[PBEsol] CoFe6Mn (I4/mmm), Zn_{Fe} (next to 8 Fe), 1 in every 24 substituted: lattice constant a = 5.581 Å, lattice constant c = 5.610 Å, mean distance from the doped site to its 8 nearest neighbours = 2.462 Å, change in volume per atom = 0.554 %
[PBEsol+DMFT] AgNiCoSb4 (C2/m): theoretical band gap = 0.00 eV
[PET-OMat-S (machine-learned potential)] Zn3Cu2Sc2 (C2/m), (1 0 0) facet, film thickness 8.3 Å: surface energy = 1.25 J/m2
[BLYP] NiLaAs2 (P4/nmm), (1 0 0) facet, film thickness 9.9 Å: density of states within about 0.2 eV of the Fermi level = 0.792 states/eV per atom
[PBEsol] Ni2CoRu3 (Cm), (0 1 0) facet, film thickness 6.5 Å: density of states within about 0.2 eV of the Fermi level = 1.512 states/eV per atom, spin polarisation near the Fermi level = -9.30 %, largest spin moment on one atom = 1.651 μB
[HISS] SnK2Br4 (C2/m), (1 0 0) facet, film thickness 12.4 Å: theoretical smallest direct gap = 4.072 eV
[r²SCAN] Pt3TeS5, neutral S vacancy (site 5 of 5) in a sheet, 27-atom cell, from the pure elements: defect formation energy = 2.34 eV
[LDA] Ca4Mg5Sc (P4/mmm), (110) surface, 8.0 Å film (remark: doubtful: it includes the strain energy of another functional's geometry): surface energy = 0.85 J/m2
[HISS] Ni5Ge, film, in (100) orientation,, thickness ≈ 11 Å, Pt substituted for the outermost Ni (remark: doubtful): work function = 4.94 eV
[HSE06] AlGaPt2Sr2 (Ibam): density of states within about 0.4 eV of the Fermi level = 0.459 states/eV per atom
[PET-OMAD-S+D3(BJ) (machine-learned potential)] Sb2Te2SeS (P-1): volume = 25.9 Å³/atom
[vdW-DF2] Nb4GeSe8 (C2/m), 2D form, layer count 1: work function = 5.67 eV
[r²SCAN] Cu2Tl2GeTe4 (Fmm2), (1 1 0) facet, film thickness 8.3 Å: surface energy = 0.18 J/m2
[r²SCAN] CoCaF5 (C2/c), neutral Vac_{F} (site 3 of 3), 28 atoms per supercell (remark: not the ground state): largest shift of a host atom = 0.405 Å
[RS-DDH] NbAlMg4O8 (F-43m), neutral Vac_{Mg}, 56 atoms per supercell: theoretical widest gap near the Fermi level = 4.018 eV, theoretical gap between filled and empty levels = 1.544 eV, net spin moment of the cell = 2 μB, largest spin moment on one atom = 0.542 μB
[PBEsol] W2VSi6 (I4/mmm), (1 1 0) facet, film thickness 4.5 Å: surface energy = 2.42 J/m2